First-principles data

formula	system	method	remark	result
gas-phase ligand exchange Ir(acac)(cod) + Al(CH3)2Cl → Ir(cod)Cl + Al(acac)(CH3)2	acac: acetylacetonate, cod: 1,5-cyclooctadiene	r2SCAN-D4//ωB97X-D3(BJ)	not checked against measurements; one step's saddle wasn't found in DFT	transition-state enthalpy at 298 K (relative to the separated reactants, singlet path, step 2 of 2) -82.0 kJ/mol
gas-phase formation of SnBrCl and BBr2Cl from SnCl2 and BBr3 via ligand exchange	-	PBE0-D3(BJ)//ωB97X-D3(BJ)	not checked against measurements	transition-state enthalpy at 298 K (relative to the separated reactants, singlet path, step 2 of 2) -34.5 kJ/mol
the gas-phase ligand exchange Rh(acac)(cod) + AlI3 → Rh(cod)I + Al(acac)I2	acac: acetylacetonate, cod: 1,5-cyclooctadiene	PBE0-D3(BJ)//ωB97X-D3(BJ)	not checked against measurements; a far lower saddle may exist	transition-state enthalpy at 298 K (relative to the separated reactants, singlet path, step 2 of 2) -139.8 kJ/mol
gas-phase formation of PtH(CH2CHCH2) and GeH3CH2CHCH2 from Pt(CH2CHCH2)2 and GeH4 via ligand exchange	-	PBE0-D3(BJ)//ωB97X-D3(BJ)	not checked against measurements	transition-state enthalpy at 298 K (relative to the separated reactants, singlet path, step 1 of 2) 26.6 kJ/mol
gas-phase formation of VO(C2H5)Cl2 and Al(C2H5)2Cl from VOCl3 and Al(C2H5)3 via ligand exchange	-	ωB97M-V//ωB97X-D3(BJ)	not checked against measurements; a lower saddle may exist; one step's saddle wasn't found in DFT	transition-state enthalpy at 298 K (relative to the separated reactants, singlet path, step 1 of 2) -13.8 kJ/mol
gas-phase formation of WO2(CH3)Cl and In(CH3)2Cl from WO2Cl2 and In(CH3)3 via ligand exchange	-	r2SCAN-D4//ωB97X-D3(BJ)	not checked against measurements; DFT didn't confirm the whole path; a lower saddle may exist; part of the path wasn't followed, so the barrier may be higher	transition-state enthalpy at 298 K (relative to the separated reactants, singlet path) -17.1 kJ/mol
gas-phase protolysis Co(EtCp)2 + HI → Co(EtCp)I + EtCpH	EtCpH: 1-ethylcyclopentadiene	ωB97M-V//ωB97X-D3(BJ)	this method missed its lab check on activation energies	transition-state enthalpy at 298 K (relative to the separated reactants, doublet path, step 1 of 2) 51.9 kJ/mol
the gas-phase silylation Pt(acac)2 + SiHCl3 → Pt(SiCl3)(acac) + Hacac	Hacac: acetylacetone (enol), acac: acetylacetonate	PW6B95-D3(BJ)//ωB97X-D3(BJ)	not checked against measurements	transition-state enthalpy at 298 K (relative to the separated reactants, singlet path, step 1 of 2) 104.3 kJ/mol
gas-phase silylation Ni(dmap)2 + SiH2Cl2 → Ni(SiHCl2)(dmap) + Hdmap	Hdmap: 1-dimethylamino-2-propanol, dmap: 1-dimethylamino-2-propoxide	r2SCAN-D4//ωB97X-D3(BJ)	not checked against measurements	transition-state enthalpy at 298 K (relative to the separated reactants, triplet path, step 2 of 2) 70.1 kJ/mol
homogeneous gas reaction in which Ru(CH2CHCHCH2)(CO)2 oxidatively adds CH4 to afford RuH(CH2CHCHCH2)(CH3)(CO)2	-	PBE0-D3(BJ)//ωB97X-D3(BJ)	the same calculation in ωB97M-V missed its lab check on activation energies	transition-state enthalpy at 298 K (relative to the separated reactants, singlet path, step 1 of 2) 44.3 kJ/mol
the gas-phase oxidative addition Pt(CH3)2 + SiHCl3 → PtH(SiCl3)(CH3)2	-	CCSD(T)//ωB97X-D3(BJ)	the same calculation in ωB97M-V missed its lab check on activation energies; its basis overbinds saddles with such heavy atoms, so the barrier is probably too low	transition-state enthalpy at 298 K (relative to the separated reactants, singlet path, step 2 of 2) -105.1 kJ/mol
gas-phase oxidative addition MoHCp(CO)2 + H2 → MoH3Cp(CO)2	-	r2SCAN-D4//ωB97X-D3(BJ)	the same calculation in ωB97M-V missed its lab check on activation energies	transition-state enthalpy at 298 K (relative to the separated reactants, singlet path, step 2 of 2) -115.6 kJ/mol
the gas-phase ligand exchange PtF6 + SiH3N(CH3)2 → Pt(N(CH3)2)F5 + SiH3F	-	r2SCAN-D4//ωB97X-D3(BJ)	not checked against measurements; one step's saddle wasn't found in DFT; strong spin-orbit coupling is left out	transition-state enthalpy at 298 K (relative to the separated reactants, triplet path, step 2 of 2) -164.6 kJ/mol
gas-phase ligand exchange Ni(Me-amd)2 + AlH3 → NiH(Me-amd) + AlH2(Me-amd)	Me-amd: N,N'-dimethylacetamidinate	PBE0-D3(BJ)//ωB97X-D3(BJ)	not checked against measurements	transition-state enthalpy at 298 K (relative to the separated reactants, triplet path, step 2 of 2) -166.7 kJ/mol
the gas-phase ligand exchange RhHCl2 + SiH4 → RhH2Cl + SiH3Cl	-	PW6B95-D3(BJ)//ωB97X-D3(BJ)	not checked against measurements; DFT didn't confirm the whole path; the saddle lies below the separated products; part of the path wasn't followed, so the barrier may be higher	transition-state enthalpy at 298 K (relative to the separated reactants, singlet path) -95.9 kJ/mol
homogeneous gas reaction in which RuCl4 oxidatively adds N2H4 to afford Ru(NH2)2Cl4	-	PBE0-D3(BJ)//ωB97X-D3(BJ) (ωB97X-V for some structures)	the same calculation in ωB97M-V missed its lab check on activation energies; DFT didn't confirm the whole path; a ground state's spin is unsure; spin-contaminated; a lower saddle may exist	transition-state enthalpy at 298 K (relative to the separated reactants, singlet path, step 1 of 2) -91.3 kJ/mol
gas-phase ligand exchange Ni(dmap)2 + Si2H6 → NiH(dmap) + CH3N(CH3)CH2CH(CH3)OSiH2SiH3	dmap: 1-dimethylamino-2-propoxide	ωB97M-V//ωB97X-D3(BJ)	not checked against measurements	transition-state enthalpy at 298 K (relative to the separated reactants, triplet path, step 1 of 2) 6.6 kJ/mol
gas-phase formation of MoOClF3 and TiCl3F from MoOF4 and TiCl4 via ligand exchange	-	ωB97M-V//ωB97X-D3(BJ)	not checked against measurements; part of the path wasn't followed, so the barrier may be higher	transition-state enthalpy at 298 K (relative to the separated reactants, singlet path) 19.7 kJ/mol
the gas-phase protolysis MoCp2Cl2 + HI → MoCpCl2I + CpH	-	ωB97M-V//ωB97X-D3(BJ)	this method missed its lab check on activation energies	transition-state enthalpy at 298 K (relative to the separated reactants, singlet path, step 2 of 2) 138.1 kJ/mol